MgZn2Se3 (P3m1) / PBEsol / Debye characteristic temperature from elastic data 255.4 K